DFT results

compound, space group, case, functional, remark, emission FWHM at 0 K for electron capture in charge state 0 [eV], FWHM at 0 K of the luminescence from hole capture by a centre of charge -1 [eV]
zinc-blende GaSb, F-43m, "Ti on Ga's site, net spin 1 μB at charge 0 and 2 μB at charge -1", DD-r²SCAN, such values missed their lab check, 0.07, 0.07